Computed values

1. tetragonal Ag2MnSnS4 [I-42m]: GGA-PBEsol magnetic moment 0.62 μB per atom
2. rhombohedral CdInAlO4 [R3m], (11-20)-plane biaxial strain: -1.6%: GGA-PBEsol calculated band gap 1.09 eV
3. orthorhombic RbAuSe [Cmcm], ε_biax = +4.5% in the (001) plane, all other strains zero: GGA-PBEsol mean distance to the nearest neighbour 2.787 Å, shortest distance from Rb to its first shell of neighbours 3.512 Å, longest distance from Rb to its first shell of neighbours 4.268 Å
4. tetragonal GaAl2As3 [I-4m2], uniaxial strain ∥ [001]: +2%: GGA-PBE electron effective mass 0.09 electron masses